First-principles data

Crystal & Symmetry & System & Method & Remark & Result \\
\hline
rhombohedral MgSSeZn & R3m & at 1 GPa & PBEsol & - & V/N 22.1 Å3/atom \\
triclinic Cd$_{2}$S$_{2}$SeZn & P1 & - & Stillinger-Weber (force field) & - & V/N 23.2 Å3/atom \\
monoclinic BCuOSe & Cc & at 6 GPa & PBEsol & - & lowest zone-centre optic mode frequency (negative when imaginary) 48.80 cm^-1; ε$_{∞}$ (isotropic average) 8.696; n$_{avg}$ (long-wavelength limit, mean over directions) 2.949 \\
tetragonal IrO$_{5}$W & I4mm & - & LDA & doubtful & heat of formation -1.48 eV atom⁻¹ \\
tetragonal Si$_{4}$W$_{3}$ & I4/mmm & - & r2SCAN & without LO-TO splitting & ω$_{max}$(Γ) 443 cm^-1 \\
Sc2Ga3N5 & Imm2 & - & PBEsol & doubtful & conduction-band effective mass 0.79 m₀ \\
trigonal C$_{2}$La$_{3}$ & P$\bar{3}$m1 & - & PBEsol & - & K$_{0}$ 38 GPa \\
orthorhombic AgAlSc & Amm2 & - & HSE06 & - & V/N 19.0 Å3/atom \\